DFT results

solid Co(C17H23)2 (C17H23 has SMILES CC(C)(C)c1c[c-](C(C)(C)C)c2ccccc12), molecular crystal, SG P21/c, 4 f.u./primitive cell by r²SCAN+rVV10//rev-vdW-DF2 (remark: the same calculation in rev-vdW-DF2 missed its lab check on differences between like compounds) → static sublimation energy (no vibrations) 163.5 kJ/mol, sublimation enthalpy at 298 K (estimated as the static energy minus 2RT) 158.5 kJ/mol
sublimation Zn4(C7H14NO2)4(Me)4(s) → Zn4(C7H14NO2)4(Me)4(g) (C7H14NO2 has SMILES CC(C)N(C(=O)[O-])C(C)C), molecular P41 phase with a 4-formula-unit primitive cell by rev-vdW-DF2 (remark: this method missed its lab check on differences between like compounds; this functional's sublimation energies depend on the pseudopotentials) → static sublimation energy (no vibrations) 174.5 kJ/mol, sublimation enthalpy at 298 K (estimated as the static energy minus 2RT) 169.5 kJ/mol, energy to separate the crystal into unrelaxed molecules 191.7 kJ/mol, energy change of a free molecule on relaxing from its shape in the crystal -17.2 kJ/mol